DFT results

[HSE06 hybrid DFT] Tm3Rh8Sb4 (space group Fm-3m) (remark: 4f levels left out): calculated band gap = 0.0 eV
[r2SCAN meta-GGA] BaTeO2(SO4) (space group P1): calculated density = 4.54 g/cm³, energy above the convex hull of competing phases = 98 meV atom⁻¹, cohesive energy = 4.59 eV atom⁻¹